r2SCAN+rVV10 predicts that the (112) surface of HfWSi (#62) has a WF of 4.38 eV. DFT-r2SCAN predicts that the (100) surface of PmMg (#221) has a surface energy of 0.96 J m⁻². phonons at Γ and the response to a field (r2SCAN) gives (C5H5NBr)(BF4) (#15) a total (electronic + ionic) dielectric constant passed to AMSET of 3.9 and an effective polar optical phonon energy of 19 meV. DFT-PBEsol gives La4SbTe2 (#122) (wavelength: 633, thickness: 10) a polarization-dependent reflectance difference (633 nm) of 1 points and a CIELAB a* − b* of 7.2. DFT-r2SCAN gives Ba2InNbO6 (#225) a lattice contribution to the thermal conductivity along a at 300 K (Boltzmann transport, r2SCAN functional) of 5.65 W/(m·K), a κ_lat,b (300 K, BTE, r2SCAN) of 5.65 W/(m·K), a lattice thermal conductivity along the c axis at 300 K (BTE, r2SCAN) of 5.65 W/(m·K), a phonon mean free path at 50% cumulative lattice thermal conductivity at 300 K (BTE, r2SCAN) of 9.0 nm, a direction-averaged phonon thermal conductivity of the isotopically pure crystal at 300 K from the Boltzmann transport equation with r2SCAN of 5.66 W/(m·K) and a four-phonon contribution to the total scattering rate of heat-carrying phonons at 300 K (BTE, r2SCAN) of 13.3 %. DFT-r2SCAN gives Hf2CdC (Cmcm) a V/N of 17.1 Å³ per atom. r2SCAN0 predicts that DyAlO3 (Pnma) (remark: without LO-TO splitting) has a highest optical phonon frequency at Γ of 769 cm⁻¹. r2SCAN+rVV10 predicts that the (011) surface of LaCuTeS (P21/c) has a surface energy of 0.74 J m⁻². DFT-PBEsol predicts that ZrTiTe4 (#10) has a ρ(300 K) of 49.2 μΩ cm. DFT-r2SCAN predicts that the (001) surface of Ag5Al3 (Amm2) has a surface energy of 0.76 J m⁻². DFT-r2SCAN gives the (001) surface of Sn5SbTe4 (I4/mmm) a surface energy of 0.18 J m⁻². DFT-r2SCAN gives TlPrTe2 (R-3m) a V/N of 37.3 Å³ per atom. DFT-r2SCAN predicts that the (01-18) surface of Ca3MgTe4 (#166) has an ionization potential (IP) of 4.95 eV. strained cells' levels (r2SCAN, without spin-orbit coupling) predicts that NaBeSb (#194) has a deformation potential E_def of the valence band of 3.2 eV. TASK gives BaCaTi2O6 (Amm2) a calculated bandgap energy of 2.90 eV. DFT-r2SCAN predicts that EuBr2 (#58) has a phonon mean free path at 50% cumulative lattice thermal conductivity at 300 K (BTE, r2SCAN) of 4.5 nm and a four-phonon contribution to the total scattering rate of heat-carrying phonons at 300 K (BTE, r2SCAN) of 26.0 %. Boltzmann equation in r2SCAN, with Ga's mass set to 27 predicts that Y2GaS (#63) (temperature: 300, mass of: Ga, mass: 27.0) (remark: without scattering by electrons; metallic, and in good metals electrons carry most of the heat; the lattice part leaves out scattering by electrons, so may be too high) has a directionally averaged κ_L at 300 K from the r2SCAN phonon BTE with one element's mass altered of 11.54 W/(m·K), a r2SCAN Boltzmann-transport lattice thermal conductivity κ_l along the best-conducting direction at 300 K after mass substitution on one element of 13.58 W/(m·K), a lowest directional κ_L at 300 K (r2SCAN, phonon BTE, mass of one element altered) of 8.98 W/(m·K), a ratio of κ_ph along the most conductive direction to that along the least conductive at 300 K with one element assigned a different mass (Boltzmann transport, r²SCAN meta-GGA) of 1.51, a r2SCAN BTE isotope-pure κ_ph at T = 300 K, averaged over directions, with one element assigned a different mass of 11.57 W/(m·K) and a BTE-calculated LTC along the a axis at 300 K using r2SCAN with one element assigned a different mass of 12.05 W/(m·K). Boltzmann equation in r2SCAN gives Ag2ZnSiSe3S (#8) a Wigner coherence term as a fraction of the total lattice thermal conductivity at 300 K (r2SCAN, Boltzmann transport) of 22.66 %, a max/min LTC anisotropy at 300 K (DFT-r2SCAN + BTE) of 1.46, a smallest eigenvalue of the κ_L tensor at 300 K (r2SCAN-BTE) of 0.55 W/(m·K), a mean ratio of phonon line width to phonon frequency at 300 K (DFT-BTE, r2SCAN) of 7.23 % and an average κ_L at 300 K (BTE, r2SCAN) of 0.70 W/(m·K). DFT-r2SCAN gives Ti3N2 (#167) a net magnetization of 0.00 μB/atom. DFT-r2SCAN gives the (201) surface of RhSbS (#198) a surface energy of 1.34 J m⁻². r2SCAN+rVV10 gives Ba2InSbSe5 (#36) a ΔH_f of -1.40 eV per atom. DFT-r2SCAN predicts that Sc6Te2S (#14) has a V/N of 22.7 Å³ per atom. DFT-r2SCAN gives SmZnPO (#166) a mass per unit volume of 6.34 g/cm³ and a decomposition energy (negative if stable) of -79 meV/atom. DFT-r2SCAN predicts that the (010) surface of Ag2HgGeTeS3 (#8) has a surface energy of 0.31 J m⁻².